Calculated properties

Within r2SCAN, indium incorporated on the hafnium sublattice adjacent to sulfur incorporated on the oxygen sublattice (In(Hf)–S(O)) in monoclinic hafnium oxide (global-minimum configuration found for each charge state) (remark: not checked against measurements) is found to have a P_min (q = +1, EF at VBM), lowest principal value of the elastic dipole tensor Pij (P > 0 for expansion) of 6.7 eV, a middle principal elastic dipole moment at charge +1, Fermi level at VBM (sign convention: positive expands the crystal) of 16.2 eV and a P_max(q = +1, EF = E_VBM), largest eigenvalue of the elastic dipole tensor (positive = expansion) of 20.1 eV.
Fluorine incorporated on the oxygen sublattice adjacent to germanium incorporated on the silicon sublattice (F(O)–Ge(Si)) in alpha-quartz silica (P3221) (global-minimum configuration found for each charge state) was studied in r2SCAN (remark: not checked against measurements), where its P_min (q = +1, EF at VBM), lowest principal value of the elastic dipole tensor Pij (P > 0 for expansion) equals -1.8 eV, its middle principal elastic dipole moment at charge +1, Fermi level at VBM (sign convention: positive expands the crystal) equals -0.1 eV and its P_max(q = +1, EF = E_VBM), largest eigenvalue of the elastic dipole tensor (positive = expansion) equals 1.3 eV.